Simulation summary

At the PBEsol level, gamma-CuTi-type AgZr shows a density of states N(E) averaged over approximately E_F ± 0.4 eV of 0.549 states/eV per atom.
According to r2SCAN, Ru substituting for Ir in Mn2IrCoGe2 (P-6m2) (1 in 6) (remark: doubtful: it includes the strain energy of another functional's geometry) has a substitution energy of 0.40 eV.
At the PBEsol level, Cd incorporated on the Li sublattice in LiNaSb2Se4 (Cm) (site fraction 1/4) shows a lattice parameter a of 5.767 Å, a lattice constant b of 5.759 Å, a unit-cell edge length c of 11.67 Å, an average distance from the dopant site to its 6 nearest neighbors of 2.848 Å and a relative change in volume per atom of 0.080 %.
At the r2SCAN level, a (001) film of In (about 11 Å thick, with Cu for the outermost In) shows a work function Φ of 3.95 eV.